Calculated properties

Crystal & Functional & Remark & Activation barrier from the adsorbed reactant [eV] & Energy of the transition state relative to the gas-phase reactant [eV] \\
\hline
the reaction CH3OH* → CH2OH* + H* on Ru(0001) & rev-vdW-DF2 & this method missed its lab check & 0.66 & -0.10 \\
reaction MoCp(CO)2(NO)* → MoCp(CO)2* + NO* on Mo(110) & rev-vdW-DF2 & this method missed its lab check; an earlier saddle may be higher; it probably has a faster way to split & 0.52 & -5.62 \\